Calculated properties

With r2SCAN, we obtain for the (211) surface of Hg2Nb2O7 (space group Fd-3m) an ionisation potential from a semi-local functional of 7.90 eV and a semilocal EA of 6.85 eV. With r²SCAN+rVV10, we obtain for a (100)-oriented surface of dysprosium vanadate (DyVO4) (space group I4_1/amd, No. 141) (atoms: as cut) (remark: 4f levels left out) an ionisation potential from a semi-local functional of 7.76 eV and a semilocal EA of 4.43 eV. With r2SCAN, we obtain for a (010)-oriented surface of Ta2Sb4O11 (space group P-1, No. 2) (remark: about 0.5 eV more on a face of like energy) an ionisation potential from a semi-local functional of 6.08 eV and a semilocal EA of 2.95 eV. Calculations on a (01-12)-oriented surface of tricalcium aluminate (Ca3Al2O6) (space group R-3m, No. 166) with r²SCAN+rVV10 (remark: a learned potential puts a cut that couldn't be used 0.11 J/m² lower; the crystal distorts in a learned potential) yield an ionisation potential from a semi-local functional of 4.06 eV and a semilocal EA of 0.34 eV. With r2SCAN, we obtain for a (001)-oriented surface of Ti3SnO8 (space group P2, No. 3) (against: GaAs) an ionisation potential from a semi-local functional of 7.47 eV and a semilocal EA of 4.62 eV. With r²SCAN+rVV10, we obtain for the (11-24) surface of Ca3(BO3)As (space group P63/mmc) an ionisation potential from a semi-local functional of 2.96 eV and a semilocal EA of 0.10 eV. With r²SCAN+rVV10, we obtain for a (110)-oriented surface of Al2TeSe2 (space group I4_1md, No. 109) an ionisation potential from a semi-local functional of 5.75 eV and a semilocal EA of 2.86 eV. With r²SCAN+rVV10, we obtain for a (100)-oriented surface of CsGdHgTe3 (space group Cmcm, No. 63) (against: InP) (remark: a learned potential puts a cut that couldn't be used 0.06 J/m² lower) an ionisation potential from a semi-local functional of 3.76 eV and a semilocal EA of 2.42 eV. With r²SCAN+rVV10, we obtain for a (0001)-oriented surface of Li4Hf3S8 (space group R-3m, No. 166) an ionisation potential from a semi-local functional of 4.36 eV and a semilocal EA of 3.34 eV. With r²SCAN+rVV10, we obtain for a (100)-oriented surface of Pb3Ti2O7 (space group I4/mmm, No. 139) (atoms: as cut, against: Si) an ionisation potential from a semi-local functional of 4.79 eV and a semilocal EA of 3.02 eV. Calculations on a (20-1)-oriented surface of Bi2AsS2 (space group C2/m, No. 12) (against: CdTe) with r²SCAN+rVV10 yield an ionisation potential from a semi-local functional of 4.19 eV and a semilocal EA of 3.79 eV. With r²SCAN+rVV10, we obtain for a (130)-oriented surface of calcium metagermanate (CaGeO3) (space group Cmcm, No. 63) (atoms: as cut) an ionisation potential from a semi-local functional of 5.17 eV and a semilocal EA of 1.68 eV.